* GaN, Au interstitial (Au$_\text{i}$), charge +2, spin 1/2, about Cs symmetry, nucleus: Ga with 4 N at 1.89 to 1.93 Å, 1.89 Å from the atom with the most spin, mean of 2 alike: r²SCAN on HSE06 geometries (remark: the isotropic part lacks core polarization; in a test radical the isotropic part was over 25% off the all-electron value) isotropic ⁶⁹Ga hyperfine coupling a -78.4 MHz, axial ⁶⁹Ga hyperfine coupling b (A∥ = a + 2b) 1.27 MHz